{"formula": "In2Te3 (010) surface", "sg": "#44", "case": "top layer half a layer of Te, then Te and In", "xc": "r2SCAN+rVV10", "Te surface-atom displacement along the outward normal, referenced to the slab center [Å]": -0.23}
{"formula": "ZrSiO4", "case": "H migration by the interstitial mechanism, zircon-type, charge -1", "xc": "RPA+ on HSE06's orbitals", "remark": "this method missed its lab check", "migration energy for three-dimensional diffusion [eV]": 0.32}
{"formula": "K2ThSeS2", "sg": "#12", "case": "Th vacancy", "xc": "r2SCAN+rVV10 with HSE06 band edges", "remark": "further charges may be stable", "number of unpaired electrons per defect of charge +4": 0.00, "number of unpaired electrons per defect of charge +2": 0.00, "number of unpaired electrons per defect of charge 0": 0.00, "number of unpaired electrons per defect of charge -3": 1, "number of unpaired electrons per defect of charge -4": 0.00}
{"formula": "MgBi2", "sg": "#63", "xc": "r2SCAN+rVV10", "shortest Mg–Bi distance [Å]": 3.11}
{"formula": "Ti0.5Zr0.5S3", "sg": "#11", "case": "random substitutional alloy", "xc": "HSE06", "calculated energy gap including spin-orbit interaction [eV]": 1.50, "calculated lowest direct bandgap [eV]": 1.53, "calculated band-gap bowing [eV]": 0.18}
{"formula": "Hf3SnO8", "sg": "#3", "case": "Hf vacancy, site 1a at 0 0 0", "xc": "r2SCAN with HSE06 band edges", "ZPL energy for electron capture by the -3 charge state [eV]": 3.20, "structural relaxation energy after a defect of charge -3 captures an electron [eV]": 1.49, "mean energy of the phonons coupled to electron capture by a center of charge -3 [meV]": 56, "Huang–Rhys factor S (lower bound, electron capture, q = -3)": 26.8, "configuration-coordinate crossing-point barrier for electron capture by the -3 charge state [eV]": 0.49, "PL peak position for radiative electron capture by the -3 charge state [eV]": 1.71}
{"formula": "V2SiO5 (001) surface", "sg": "#70", "case": "top layer half a layer of V, then 2 O, from the bulk band edges", "xc": "r2SCAN+U", "ionisation energy [eV]": 5.4}
{"formula": "Ca3SeS2", "sg": "P-3m1", "case": "N on S's site", "xc": "r2SCAN with HSE06 band edges", "(−/0) CTL above the VBM [eV]": 1.03, "(−/0) CTL below the CBM [eV]": 2.08}
{"formula": "LaZnSbO", "sg": "P4/nmm", "case": "(102) surface, ending in ZnO over Sb, from the bulk band edges", "xc": "r2SCAN", "electron affinity (EA) [eV]": 3.5}
{"formula": "4H-SiC", "case": "Ga-for-Si substitution complexed with a Ga-for-Si substitution", "xc": "HSE06", "complex binding energy (positive means attraction) for Fermi level at the valence band maximum [eV]": 0.22, "complex binding energy (positive means attraction) for Fermi level in the middle of the gap [eV]": -0.56, "complex binding energy (positive means attraction) for Fermi level at the conduction band minimum [eV]": -0.56, "complex binding energy (positive means attraction) for neutral pair from neutral constituents [eV]": 0.22}
{"formula": "Fe2TiSi", "sg": "#225", "case": "In-for-Si substitution, in the growth that favours it most", "xc": "r2SCAN with HSE06 band edges", "formation energy (EF = Eg/2) [eV]": 1.62}
{"formula": "AuSnIrS3 (011) surface", "sg": "#63", "case": "top layer S, then S and SnS", "xc": "r2SCAN", "S surface-atom displacement along the outward normal, referenced to the slab center [Å]": -0.05}